First-principles data

According to r2SCAN, Bi substituting for Ge in Si2CGe [P3m1] (1 in 9) has a density of states within about 0.4 eV of the Fermi level of 0.208 states/eV per atom.